DFT results

Task: estimate the DFT (PBEsol) result for monoclinic SrZrP$_2$O$_8$ (space group #12).
Answer: energy of formation -2.89 eV per atom

Task: estimate the DFT (PBEsol) result for orthorhombic Sn$_2$Pb$_3$Si$_3$ (space group #38) (remark: doubtful: the cell and its end members may not have kept one structure).
Answer: energy of mixing from Sn5Si3 and Pb5Si3 in the Amm2 structure 44.47 meV/atom

Q: What does LAK give for tetragonal Mg$_2$HfRh$_4$In (space group #123)?
A: The energy of formation is -0.79 eV per atom.

Q: What does DFT (PBEsol) give for tetragonal YScGe (space group #129)?
A: The bulk modulus is 78 GPa.